Computed values

[MACE-MPA-0 (machine-learned potential)] CaCdCu4O6 [Pmm2]: lowest zone-centre optic mode frequency (negative when imaginary) = 63.77 cm^-1
[SevenNet-l3i5 (machine-learned potential)] Sc2Te [No. 186]: lowest zone-centre optic mode frequency (negative when imaginary) = 54.24 cm^-1
[PET-OMAD-S (machine-learned potential)] Ag3BiSe4 [No. 12]: lowest zone-centre optic mode frequency (negative when imaginary) = 28.76 cm^-1
[PET-OMat-S+D3(BJ) (machine-learned potential)] Hf3ZrS7Se [No. 156]: lowest zone-centre optic mode frequency (negative when imaginary) = 18.94 cm^-1
[r2SCAN] Re3Ge [No. 223]: lowest zone-centre optic mode frequency (negative when imaginary) = -68.23 cm^-1
[PET-OMAD-S (machine-learned potential)] Ca5Ag4Al [No. 123]: lowest zone-centre optic mode frequency (negative when imaginary) = 43.27 cm^-1
[MACE-MPA-0 (machine-learned potential)] Hg2Cd2S3Se [No. 123]: lowest zone-centre optic mode frequency (negative when imaginary) = 31.30 cm^-1
[rVV10] C5H9NO3S [P1], at 4.5 GPa: lowest zone-centre optic mode frequency (negative when imaginary) = 99.77 cm^-1